rhombohedral YOCl by an optimally tuned hybrid with spin-orbit coupling → calculated energy gap 7.7 eV
W₂CoNiSi₂ (Ama2) by DFT-r2SCAN → volume per atom 12 Å³/atom
AgReO₄ scheelite by DFT-HSE06 → calculated energy gap 4.2 eV
AlVO₃ (C2/m) by DFT-PBE → calculated energy gap 0.0 eV
PbTa2S3 (P-3m1) by r2SCAN+rVV10 → D_calc 9.42 g/cm3, cohesion energy 5.72 eV atom⁻¹, DOS(E_F) 0.451 per eV per atom
TlAlS2 (I4/mcm) by DFT-HSE06 → calculated energy gap 1.2 eV
Zr₃N₂Se₂Br₂ (R3̄m) by r2SCAN+rVV10 → volume per atom 21 Å³/atom
Tl₂SnF₆ (P3̄m1), gap: HSE06 by the Bethe-Salpeter equation (on r2SCAN's bands, from HSE06's gap) → excitation energy of the lowest bright exciton (using the HSE06 band gap) 4.70 eV
EuClF (P4/nmm) by r2SCAN+U, with Eu²⁺ and U = 5 eV → lowest-lying empty 4f level position calculated with r2SCAN + Hubbard U 13.4 eV, position of the highest occupied 4f level (r2SCAN+U) 2.7 eV
GdZrTeI₅ (P1) by DFT-r2SCAN → volume per atom 43 Å³/atom
RbO₄ (I4̄2m) by DFT-r2SCAN → D_calc 2.45 g/cm3, formation energy with respect to competing phases 153 meV/atom, cohesion energy 2.84 eV atom⁻¹, DOS(E_F) 1.02 per eV per atom
KLi₂(OH)₃ (Ama2) by r2SCAN+rVV10 → net spin moment 0.0 Bohr magnetons per atom